naquite (FeSi), substitutional Ru on the Si site, 1/16 substitution
functional: DFT (r2SCAN)
remark: doubtful: the cells may be in different spin or electronic states, so their differences needn't come from the stated change
unit-cell parameter a: 4.478 Å
average distance from the dopant site to its 13 nearest neighbors: 2.586 Å
ΔV_atom/V_atom: 5.161 %

(111)-oriented L12 PtCu₃ surface, thickness t = 6.4 Å
functional: DFT (PBEsol)
remark: doubtful
electronic DOS in a window of about ±0.2 eV centered on the Fermi energy: 0.412 states/eV per atom

(11-20)-oriented trigonal WAlN₂ surface (P3m1, trigonal), thickness t = 7.5 Å
functional: optB88-vdW
remark: doubtful: it includes the strain energy of another functional's geometry
surface formation energy: 1.93 J/m^2

tetragonal Mn₃AgN (P-4m2, tetragonal)
functional: hybrid DFT (HSE06)
electronic DOS in a window of about ±0.4 eV centered on the Fermi energy: 0.289 states/eV per atom
largest local magnetic moment (spin contribution): 3.813 μB
experiment: Mn3AgN (Pm-3m): ordered moment = 3.1 μB (for Mn)

trigonal Ge₂Si (P-3m1, trigonal)
functional: DFT (r2SCAN)
unit-cell parameter a: 3.954 Å
c lattice constant: 9.681 Å

rhombohedral MgBi₂Te₄ (R-3m, rhombohedral), nanosheet, 2-layer
functional: GAM
ionization energy: 4.83 eV

(010)-oriented monoclinic Y₅ZrSb₆ surface (C2/m, monoclinic), thickness t = 6.4 Å
functional: HSEsol
remark: doubtful: it includes the strain energy of another functional's geometry
surface formation energy: 1.27 J/m^2

(11-20)-oriented trigonal AgCu₄Al₃ surface (P3m1, trigonal), thickness t = 4.1 Å
functional: DFT (PBEsol)
electronic DOS in a window of about ±0.2 eV centered on the Fermi energy: 0.436 states/eV per atom

(311)-oriented face-centered cubic Pd surface, thickness t = 10.5 Å
functional: DFT-LDA
calculated VBM–CBM gap: 0.00 eV
experiment: bulk Pd (Fm-3m): band gap = 0 eV (a metal, no gap)

ScV4Al8 (I4/mmm), Ga substituting for Al (10-fold site), 1 in 16
functional: TM
electronic DOS in a window of about ±0.4 eV centered on the Fermi energy: 0.674 states/eV per atom

rhombohedral NiCu (R-3m, rhombohedral)
functional: DFT (PBEsol)
electronic DOS in a window of about ±0.2 eV centered on the Fermi energy: 1.107 states/eV per atom
average Fermi velocity: 2.695 10⁵ m/s
spin polarization ratio near the Fermi energy: -59.23 %
largest local magnetic moment (spin contribution): 0.415 μB

cubic CoAl₁₂ (Im-3, cubic)
functional: DFT (r2SCAN)
electronic DOS in a window of about ±0.4 eV centered on the Fermi energy: 0.374 states/eV per atom

tetragonal CaLa₂Bi₉ (P4/mmm, tetragonal)
functional: r²SCAN+rVV10
electronic DOS in a window of about ±0.4 eV centered on the Fermi energy: 0.529 states/eV per atom

hexagonal Mg₃BN₃, substitutional Cu on the B site, 1/6 substitution
functional: DFT (r2SCAN)
net spin magnetisation per cell: 2 μB
largest local magnetic moment (spin contribution): 0.447 μB

Sr3Au2In7 (C2/m), (100) surface, 15.0 Å film
functional: BEEF-vdW
remark: doubtful: it includes the strain energy of another functional's geometry
surface formation energy: 0.50 J/m^2

tetragonal Ba₂Mg₄GaSn₃ (P-4m2, tetragonal), neutral Mg-site vacancy (site 3 of 3), 30-atom supercell, referenced to the pure elements
functional: SevenNet-0 (machine-learned potential)
remark: doubtful: the cell's symmetry or starting geometry may have kept it from a lower structure
defect formation enthalpy ΔH_f: 0.31 eV

Hf2TaNb3N6 (P3m1), Ti substituting for Hf (site 1 of 2), 1 in 8
functional: r²SCAN+rVV10
electronic DOS in a window of about ±0.4 eV centered on the Fermi energy: 0.253 states/eV per atom

Tl₄InI₅, (010) thin film, roughly 10 Å in thickness, outermost In sites occupied by Ag
functional: DFT (r2SCAN)
ionization energy: 5.20 eV

orthorhombic LaFe₂PN (Cmcm, orthorhombic)
functional: MACE-MPA-0 (machine-learned potential)
heat of formation: -0.87 eV atom⁻¹

cubic ThS₂ (Fm-3m, cubic), neutral Th-site vacancy, calculated in a cell of 48 atoms
functional: hybrid DFT (HSE06)
calculated largest E_g near the Fermi energy: 2.067 eV
net spin magnetisation per cell: 4 μB
largest local magnetic moment (spin contribution): 0.373 μB

tetragonal VGeO₄ (I4₁md, tetragonal)
functional: hybrid DFT (HSE06)
calculated VBM–CBM gap: 2.79 eV

tetragonal Sc₅PdGa₄ (P4/mmm, tetragonal)
functional: r²SCAN+SOC
electronic DOS in a window of about ±0.2 eV centered on the Fermi energy: 0.389 states/eV per atom

trigonal ordered Ga₀.₇₅Al₀.₂₅BN₂ (P3m1, trigonal), substitutional Si on the B site (site 2 of 4), x_Si = 25%
functional: DFT (r2SCAN)
remark: doubtful: the run may have ended in a false, metastable or unconverged electronic or spin state
net spin magnetisation per cell: 0.400 μB
largest local magnetic moment (spin contribution): 0.055 μB

Ag4SnSe5, (001) film, about 8 Å thick
functional: hybrid DFT (HSE06)
electronic DOS in a window of about ±0.2 eV centered on the Fermi energy: 0.429 states/eV per atom

orthorhombic LaSeCl (Pnma, orthorhombic), neutral La-site vacancy, calculated in a cell of 24 atoms
functional: PBE0-1/3
remark: doubtful
calculated largest E_g near the Fermi energy: 1.954 eV

ZnTe (F-43m), (110) surface, 4.3 Å film
functional: DFT (PBEsol)
electron affinity (EA): 3.05 eV
experiment: ZnTe (F-43m): electron affinity = 3.5 eV (300 K)

thortveitite-type Sc₂Si₂O₇, substitutional Ta on the Sc site, 1/6 substitution
functional: r²SCAN+rVV10
net spin magnetisation per cell: 2 μB
largest local magnetic moment (spin contribution): 0.973 μB

FeMoO4 (F-43m), S substituting for O, 1 in 16
functional: HISS
net spin magnetisation per cell: 16 μB
largest local magnetic moment (spin contribution): 3.502 μB

(001)-oriented orthorhombic ScNiGa₂ surface (Cmcm, orthorhombic), thickness t = 12.8 Å
functional: vdW-DF2
calculated VBM–CBM gap: 0.00 eV

tetragonal ordered Hf₂Mo₀.₅W₀.₅Pb (P4/mmm, tetragonal)
functional: MN15-L
electronic DOS in a window of about ±0.4 eV centered on the Fermi energy: 0.476 states/eV per atom

tetragonal Si₁₁C (P-4m2, tetragonal), neutral Cu at an interstitial site, calculated in a cell of 48 atoms
functional: DFT-LDA
electronic DOS in a window of about ±0.4 eV centered on the Fermi energy: 0.114 states/eV per atom

monoclinic In₃Al₃N₅As (Cm, monoclinic)
functional: PET-OMat-S (machine-learned potential)
bulk modulus B_0: 110 GPa